Formula & Space group & System & Method & Remark & Result \\
\hline
WTl₃O₃F₃ & R3 & - & r2SCAN & doubtful: it relaxed to a cell whose proportions differ from the given one's by over 8% & formation enthalpy -2.09 eV/atom \\
Zn₄Ag₄Pd & I4/mmm & - & LDA & - & average DOS within approximately ±0.2 eV of the Fermi level 0.319 states/eV per atom \\
Zn₄STe₃ & P3m1 & - & Stillinger-Weber (force field) & - & elastic modulus C44 24.11 GPa; Poisson's ratio νH in the Hill approximation 0.329; longitudinal sound speed in the polycrystalline material 4.590 km s⁻¹; transverse sound velocity vt of the polycrystalline aggregate 2.318 km s⁻¹; Debye temperature from elastic constants 260.7 K \\
P4SO6 & P21/c & at 3 GPa & r2SCAN+rVV10 & - & V/N 13.7 Å³/atom \\
Zn₃Be₃SeTe₅ & P3m1 & - & SCAN+rVV10 & - & computed band-gap energy 1.32 eV \\
Ag3Pd2Sn & C2 & - & PBEsol & - & average DOS within approximately ±0.2 eV of the Fermi level 0.345 states/eV per atom \\
Co5Al4Ge & P4/mmm & spins alternating (100) planes & PBEsol & - & magnetization M 0.00 Bohr magnetons per atom \\
Sn₃CdPb₂S₆ & C2/m & - & N12-SX & - & computed band-gap energy 0.88 eV \\
Cu₄AuRh & Pmmm & - & r2SCAN & - & formation enthalpy 0.02 eV/atom \\
La₄As₂SSe₂ & C2/m & under uniaxial strain of +1% in the [010] direction & HSE06 & - & computed band-gap energy 0.00 eV \\
Na₂LiF₆ & P321 & - & r2SCAN & - & volumetric mass density 2.787 g/cm3; mean NN distance 2.092 angstrom; lattice parameter a 5.864 angstrom; c-axis lattice parameter 3.340 angstrom; average Na-site bond length (6 nearest neighbors) 2.280 angstrom \\
Zr3Pt4Sb4 & I-42m & - & r2SCAN & - & formation enthalpy -1.02 eV/atom \\